Task: estimate the r2SCAN result for the Al_Pb defect in CaPb4S5 (I4/m, no. 87) (1 out of 12).
Answer: calculated largest E_g near the Fermi energy 1.521 eV and calculated energy gap between occupied and unoccupied states 0.000 eV

Q: What does HSE06 give for the neutral Zn_Si defect in Zn2SnSi2O8 (C2/m, no. 12) (supercell of 26 atoms) (remark: doubtful: the moment doesn't fit the electron count, so bands are partly filled on this k-mesh)?
A: The calculated largest E_g near the Fermi energy is 2.953 eV, the calculated energy gap between occupied and unoccupied states is 0.000 eV, the M_tot per cell is 1 Bohr magnetons and the largest atomic spin magnetic moment is 0.267 Bohr magnetons.